{"formula": "TiPt3Se8", "sg": "P-3m1", "case": "neutral Se-on-Pt antisite (site 2 of 2), 36-atom cell", "xc": "r²SCAN+SOC", "DOS within ~0.4 eV of E_F [states/eV per atom]": 0.239}
{"formula": "Hf2 Ir1 Ta1", "sg": "#123", "case": "neutral Ir vacancy, 32-atom simulation cell", "xc": "r2SCAN meta-GGA", "DOS within ~0.4 eV of E_F [states/eV per atom]": 0.826}
{"formula": "Ti3Co2Cu3", "sg": "P-62m", "case": "Pd substituting for Cu, 1 in 9", "xc": "r²SCAN+SOC", "DOS within ~0.4 eV of E_F [states/eV per atom]": 0.617}
{"formula": "ordered Y₃In₀.₇₅Al₀.₂₅", "sg": "#123", "case": "neutral In vacancy (site 1 of 2), 32-atom simulation cell", "xc": "DFT (PBEsol)", "DOS within ~0.4 eV of E_F [states/eV per atom]": 1.319}
{"formula": "Ca1 Hf1 Ir2 Zr1", "sg": "#119", "xc": "WC", "DOS within ~0.4 eV of E_F [states/eV per atom]": 0.636}
{"formula": "ordered VW₀.₅Mo₀.₅Si₄", "sg": "#10", "case": "Ga replacing Si (next to 1 Mo, 5 Si, 2 V and 2 W), substitution level 1/16", "xc": "HSE06 hybrid DFT", "DOS within ~0.4 eV of E_F [states/eV per atom]": 0.290}
{"formula": "Heusler TiCo2Al", "sg": "Fm-3m", "case": "V substituting for Co, 1 in 16", "xc": "r2SCAN meta-GGA", "remark": "doubtful", "DOS within ~0.4 eV of E_F [states/eV per atom]": 0.303, "spin polarization near the Fermi level [%]": 72.12, "net spin magnetic moment per cell [μB]": 10, "largest single-site spin moment (m_max) [μB]": 1.960}
{"formula": "As3 Zr4", "sg": "#220", "xc": "HSE06 hybrid DFT", "DOS within ~0.4 eV of E_F [states/eV per atom]": 0.487}
{"formula": "CuAu-type NbIr", "case": "Ca replacing Ir, substitution level 1/16", "xc": "mBEEF", "DOS within ~0.4 eV of E_F [states/eV per atom]": 0.733}
{"formula": "C5 Y4", "sg": "#55", "case": "P replacing C (site 1 of 3), substitution level 1/20", "xc": "AM05", "remark": "doubtful: the cells may differ in a second way, such as a distortion that only some of them made, so their differences needn't come from the stated change", "DOS within ~0.4 eV of E_F [states/eV per atom]": 0.341}
{"formula": "Mo5 N6 W1", "sg": "#155", "xc": "r2SCAN meta-GGA", "DOS within ~0.4 eV of E_F [states/eV per atom]": 0.546}
{"formula": "C2 Hf3 Sb1", "sg": "#194", "case": "neutral Hf vacancy (3-fold site), 48-atom simulation cell", "xc": "HSE06 hybrid DFT", "DOS within ~0.4 eV of E_F [states/eV per atom]": 0.269}
{"formula": "La1 Ni8 P2", "sg": "#12", "xc": "DFT-LDA", "DOS within ~0.4 eV of E_F [states/eV per atom]": 0.780}
{"formula": "Hf7C3", "sg": "R-3m", "case": "Y substituting for Hf (site 4 of 4), 1 in 28", "xc": "r2SCAN meta-GGA", "DOS within ~0.4 eV of E_F [states/eV per atom]": 0.539}
{"formula": "CaPtPdGa2", "sg": "I-4m2", "case": "neutral Pd vacancy, 25-atom cell", "xc": "DFT-LDA", "DOS within ~0.4 eV of E_F [states/eV per atom]": 0.459}
{"formula": "Au7 Ca1", "sg": "#225", "case": "neutral Au vacancy (next to 10 Au and 2 Ca), 32-atom simulation cell", "xc": "r2SCAN meta-GGA", "DOS within ~0.4 eV of E_F [states/eV per atom]": 0.326}
{"formula": "L21 TiMn₂Al", "xc": "WC", "DOS within ~0.4 eV of E_F [states/eV per atom]": 0.723, "spin polarization near the Fermi level [%]": -74.64, "largest single-site spin moment (m_max) [μB]": 1.720}
{"formula": "Ag1 Au2 Pd3 Sn6", "sg": "#12", "xc": "HISS", "DOS within ~0.4 eV of E_F [states/eV per atom]": 0.280}
{"formula": "Co4 Mo1 Nb1", "sg": "#166", "xc": "r2SCAN meta-GGA", "DOS within ~0.4 eV of E_F [states/eV per atom]": 1.084, "spin polarization near the Fermi level [%]": -15.43, "largest single-site spin moment (m_max) [μB]": 1.860}
{"formula": "Ni1 P2 Si1", "sg": "#156", "xc": "DFT (PBEsol)", "DOS within ~0.4 eV of E_F [states/eV per atom]": 0.366}
{"formula": "Co7 Ni2 Pd3", "sg": "#38", "case": "Cd replacing Pd (next to 6 Co, 2 Ni and 4 Pd), substitution level 1/9", "xc": "DFT (PBEsol)", "DOS within ~0.4 eV of E_F [states/eV per atom]": 1.008, "spin polarization near the Fermi level [%]": -64.59, "net spin magnetic moment per cell [μB]": 42.14, "largest single-site spin moment (m_max) [μB]": 1.785}
{"formula": "Al1 Nb2 Ta1", "sg": "#123", "case": "Mn replacing Ta, substitution level 1/8", "xc": "DFT (PBEsol)", "DOS within ~0.4 eV of E_F [states/eV per atom]": 0.761}
{"formula": "Cu2 Fe1 Pt1", "sg": "#99", "case": "neutral Pt vacancy, 32-atom simulation cell", "xc": "DFT (PBEsol)", "DOS within ~0.4 eV of E_F [states/eV per atom]": 0.693, "spin polarization near the Fermi level [%]": -38.58, "net spin magnetic moment per cell [μB]": 23.55, "largest single-site spin moment (m_max) [μB]": 2.751}
{"formula": "Ta5WCN5", "sg": "Pm", "case": "F substituting for N (site 1 of 5), 1 in 10", "xc": "HISS", "DOS within ~0.4 eV of E_F [states/eV per atom]": 0.207}